DFT results

DFT-PBEsol run on Li₄InVO₆ [Cm] finished: computed band gap = 2.5 eV